Computed values

formula  symmetry  case  functional  electron work function [eV]
(110)-oriented tetragonal Mg$_3$HfPd$_4$ surface  P4/mmm  11.5 Å film  DFT (PBEsol)  4.15